According to PET-OMAD-S (machine-learned potential), HfTlAlBi$_2$ (space group P$\bar{4}$m2, No. 115) (-2.4% (100) biaxial strain) has an energy difference ΔE with respect to the unstrained lattice of 6.901 meV atom⁻¹ and an average in-plane stress (tensile positive) of -1.506 GPa.
According to LAK, Ca$_2$TiNbO$_6$ (space group P4/mmm, No. 123) (remark: doubtful: it includes the strain energy of another functional's geometry) has an E$_{form}$ of -3.3 eV/atom.